First-principles data

Task: estimate the r2SCAN result for S at the Σ = 9 (221)[1-10] symmetric tilt grain boundary in fcc Rh (interstitial, 1.15 solute atoms per nm²).
Answer: shortest S–Rh interatomic distance 2.20 angstrom, net Bader charge of the S solute atom -0.33 e and dilation normal to the GB plane relative to the clean GB 0.12 angstrom